Simulation summary

Ba3As6N8O6 (P-3) was studied in DFT (PBEsol), where its Debye temperature from elastic wave velocities equals 349.4 K.
Li₂TlGaTe₄ (I4̄) was studied in DFT (PBEsol), where its Debye temperature from elastic wave velocities equals 148.8 K.
Within DFT (PBEsol), SrAl2O4 (P21/m) is found to have a Debye temperature from elastic wave velocities of 648.8 K.
Sr3Ga2SnSi (Imm2) was studied in HSE06 hybrid DFT, where its Debye temperature from elastic wave velocities equals 284.0 K.